Computed values

Within HSE06@PBE, WMo3Te8 in Pmm2 (-0.5% uniaxial strain along [100]) is found to have a calculated VBM–CBM gap of 1.13 eV. ZnHgSeTe in Pmm2 (+4.5% biaxial strain in the (001) plane) was studied in GGA-PBE, where its lattice constant a equals 4.550 Å, its length of lattice vector b equals 4.605 Å, its lattice parameter c equals 5.889 Å, its volumetric mass density equals 6.359 g/cm3, its average nearest-neighbour interatomic distance equals 2.658 Å and its smallest first-neighbour distance of tellurium equals 2.702 Å. cubic CoNi₃Si₈ in Pm-3m (+1.5% isotropic strain within the (001) plane) was studied in GGA-PBEsol (remark: doubtful), where its electronic DOS in a window of about ±0.4 eV centered on the Fermi energy equals 0.181 states/eV per atom. orthorhombic Re₃Fe₃Pt₂ in Amm2 was studied in GGA-PBEsol, where its formation energy from the elements equals -0.09 eV/atom. Within SevenNet-l3i5 (machine-learned potential), monoclinic In₂B₂AlP₅ in Cm is found to have a formation energy from the elements of -0.18 eV/atom. Within GFN1-xTB (tight binding), wurtzite SiC (uniaxial [1-100] strain of -1.2%) is found to have a strain energy of 1.810 meV/atom and a σ (uniaxial, tension positive) of -4.269 GPa. orthorhombic CaFe₂O₄ in Cmcm (uniaxial [001] strain of -1%) was studied in GGA-PBEsol, where its lattice constant a equals 3.068 Å, its length of lattice vector b equals 9.567 Å, its lattice parameter c equals 9.635 Å, its volumetric mass density equals 5.067 g/cm3, its average nearest-neighbour interatomic distance equals 1.976 Å and its smallest first-neighbour distance of oxygen equals 1.877 Å. Measurements on unstrained CaFe2O4 (Pnma) find a density of 4.68 g/cm³. Within HSE06, Si2N2O in Cmc21 (at 20 GPa) is found to have a calculated VBM–CBM gap of 7.21 eV. orthorhombic Fe₂Pt₃MnNi₂ in Pmm2 was studied in GGA-PBEsol (remark: not the ground state), where its atomic volume equals 12.8 Å^3/atom. tetragonal ordered SrHf₀.₅Ti₀.₅O₃ in I4/m was studied in GGA-PBEsol (remark: doubtful), where its hole eff. mass (directional harmonic avg.) equals 1.909 m_e. IrCu3 in C2/m was studied in PET-OMat-S (machine-learned potential), where its modulus of rigidity (Hill average) equals 56.70 GPa, its Young's modulus (Voigt–Reuss–Hill average) equals 154.1 GPa, its VRH Poisson's ratio equals 0.359, its longitudinal sound velocity vl (polycrystalline) equals 4.529 km s⁻¹, its transverse elastic wave velocity in the polycrystal equals 2.126 km s⁻¹ and its Debye temperature from elastic constants equals 305.6 K. Within LDA, monoclinic LiScBi₂O₇ in C2 is found to have an average electron effective mass of 0.42 m_e. Within WC, tetragonal Y₄Pd₄InBi in P4/m (at the lattice parameters of Y₄Pd₄AlBi) is found to have an electronic DOS in a window of about ±0.2 eV centered on the Fermi energy of 0.592 states/eV per atom. CsCuSnN2 in P-4m2 was studied in GGA-PBEsol, where its atomic volume equals 19.6 Å^3/atom. tetragonal Ca₂ZrSnO₆ in P4/mmm was studied in HSE06@PBE, where its calculated direct band gap equals 4.675 eV. Within GGA-PBE, GeSi3 in Pm (-4.5% biaxial strain in the (001) plane, other dimensions held) is found to have an average nearest-neighbour interatomic distance of 2.307 Å, a smallest first-neighbour distance of germanium of 2.335 Å and a longest Ge–neighbour distance in the first coordination sphere of 2.382 Å. Within WC, defect chalcopyrite HgGa₂Se₄ (uniaxial [001] strain of +1.5%) is found to have a calculated VBM–CBM gap of 0.88 eV. In experiments on unstrained HgGa2Se4 (I-4), the band gap is 1.95 eV (single crystal, photoelectric measurements). tetragonal Nb₆PtPd in P4/mmm ((110) in-plane biaxial strain of +1%, no out-of-plane cell relaxation) was studied in GGA-PBE, where its electronic DOS in a window of about ±0.2 eV centered on the Fermi energy equals 1.057 states/eV per atom, its strain energy equals 3.822 meV/atom and its average in-plane stress (σxx + σyy)/2 (tensile > 0) equals 4.079 GPa. rhombohedral ordered Cd₀.₂Mg₀.₈S in R3m was studied in SevenNet-0 (machine-learned potential), where its modulus of rigidity (Hill average) equals 20.66 GPa, its Young's modulus (Voigt–Reuss–Hill average) equals 54.91 GPa, its elastic stiffness c11 equals 87.36 GPa, its elastic stiffness c12 equals 39.14 GPa, its elastic stiffness c13 equals 34.09 GPa and its elastic stiffness c33 equals 91.98 GPa. Within vdW-DF-cx, trigonal ordered Na₀.₇₅Li₀.₂₅S in P-3m1 (+2.4% isotropic strain within the (0001) plane) is found to have an average electron effective mass of 0.97 m_e. Within MACE-MPA-0 (machine-learned potential), a sheet of MoSSe (uniaxial ΔL/L0 = +0.8% along the in-plane direction orthogonal to a shortest lattice vector) is found to have a strain energy of 0.782 meV/atom and a 2D uniaxial stress σ (positive in tension) of 1.012 N/m. Within PBE+rVV10L, SnPb3Te4 in Pm-3m is found to have a formation energy from the elements of -0.37 eV/atom. Within MACE-MPA-0 (machine-learned potential), Ru5Ir in R32 (-1% uniaxial strain along [11-20]) is found to have a strain energy of 2.750 meV/atom and a σ (uniaxial, tension positive) of -6.346 GPa. Within GGA-PBE, Ta2NbN3 in Pmc21 is found to have a longest N–neighbour distance in the first coordination sphere of 2.187 Å.